DFT results

PET-MAD-S 1.6 (machine-learned potential) run on AlCuSSe (Pmm2, #25) (remark: without LO-TO splitting) finished: top zone-centre optical mode = 425 cm-1